DFT results

Rb5Sr2Bi3 (I4/mmm); DFT-PBEsol; volume: 46.2 Å³/atom